Computed values

| compound | space group | system | method | remark | result |
|---|---|---|---|---|---|
| La2Pd6BSn | #12 | neutral interstitial Sn, 30-atom host supercell | DFT-HSE06 | - | DOS within ~0.4 eV of EF 0.379 states/eV per atom |
| Co2Ni7 | - | (11-20) slab, thickness ≈ 8 Å, indexed as {211} in the underlying cubic cell, Cu substituted for the outermost Ni | DFT-HSE06 | - | DOS within ~0.2 eV of EF 0.172 states/eV per atom; spin polarisation near the Fermi level 13.52 %; largest local spin magnetic moment μ_spin 2.134 μB |
| ZrSn3S5Se3 | P3m1 | neutral S vacancy (site 4 of 5), 36-atom cell, from the pure elements | rev-vdW-DF2 | doubtful: it includes the strain energy of another functional's geometry | formation enthalpy 1.4 eV |
| FeNi5 | #65 | (010) slab, t_film = 15.6 Å | DFT-PBEsol | - | γ_surf 2.6 J m⁻² |
| BeHg2Te3 | Cmc21 | (100) surface, 6.5 Å film | DFT-r2SCAN | - | γ_surf 0.2 J m⁻² |
| SnGe8Si3 | #6 | neutral Si-site vacancy (site 3 of 3), 24-atom host supercell | DFT-r2SCAN | - | average outward breathing displacement of the defect's nearest neighbours -0.028 angstrom; largest displacement of a host atom 0.441 angstrom |
| In3Te4 | #215 | Pb dopant on an In site, sublattice concentration 1/12 | DFT-r2SCAN | - | substitution energy E_sub -0.2 eV |
| WGe2 (tungsten digermanide) | #139 | Si dopant on a Ge site, sublattice concentration 1/18 | PET-MAD-S 1.6 (machine-learned potential) | - | substitution energy E_sub -0.5 eV |
| Ni2Al2Se5 | #164 | freestanding sheet, 2 ML | DFT-HSE06 | not the ground state; doubtful | theoretical energy gap 0.0 eV |
| HgZn2S2Se | #160 | (11-20) slab, t_film = 5.9 Å | vdW-DF3-opt1 | doubtful: it includes the strain energy of another functional's geometry | γ_surf 0.4 J m⁻² |
| Ca3La2 | R-3m | (11-20) surface, 5.6 Å film | HISS | doubtful: it includes the strain energy of another functional's geometry | γ_surf 0.7 J m⁻² |
| NiB4 | #166 | P dopant on a B site (7-fold site), sublattice concentration 1/52 | DFT-r2SCAN | - | DOS within ~0.4 eV of EF 0.165 states/eV per atom |